Computed values

At the LDA level, YScAl$_{2}$N$_{4}$ (C2/m, No. 12) (remark: doubtful) shows a CBM effective mass of 0.32 mₑ. At the PBE level, TiNbO$_{4}$ (I$\bar{4}$m2, No. 119) (ε$_{biax}$ = +2.4% in the (001) plane) shows a lattice parameter a of 4.021 Å, a unit-cell parameter c of 9.457 Å, a ρ of 4.447 g/cm^3, an average nearest-neighbor distance ⟨d$_{NN}$⟩ of 2.010 Å, a shortest O–neighbor distance in the first coordination shell of 2.004 Å and a d$_{max}$ from O to its first coordination shell of 2.043 Å. According to PBEsol, Ga$_{6}$PAs$_{3}$Sb$_{2}$ (Cm, No. 8) has a ρ of 6.281 g/cm^3, an average nearest-neighbor distance ⟨d$_{NN}$⟩ of 2.562 Å, a lattice parameter a of 5.581 Å, a length of lattice vector b of 5.326 Å, a unit-cell parameter c of 16.33 Å and a cell angle beta (conventional cell) of 91.68 degrees. At the vdW-DF-C09 level, BiSe (P6$_{3}$mc, No. 186) shows a D(E) averaged from about 0.2 eV below to about 0.2 eV above E$_{F}$ of 0.718 states/eV per atom and a total energy with respect to the P$\bar{3}$m1 structure of 349.0 meV/atom.